Computed values

We ran r2SCAN on Cs2CaZn2SeS3 in Cm and found that its effective mass of electrons is 0.31 m_e.
We ran r2SCAN on Pd4Zr3As4 in I-42m and found that its effective mass of electrons is 0.43 m_e.
We ran r²SCAN+D3(BJ) on BaBi2O4 in R-3m and found that its effective mass of electrons is 1.78 m_e.
We ran mBJ on PdPtSe2O6 in P-1 and found that its effective mass of electrons is 1.93 m_e.